First-principles data

[DFT-PBEsol] Ni2AlSb [P4mm], +3% biaxial strain in the (100) plane, other dimensions held: density of electronic states g(E) within roughly 0.2 eV on either side of the Fermi level = 0.443 states/eV per atom, average electron speed at the Fermi level = 4.637 10⁵ m/s
[SCAN] tetragonal Ba₂CuWO₆ [I4/mmm]: density of electronic states g(E) within roughly 0.2 eV on either side of the Fermi level = 0.239 states/eV per atom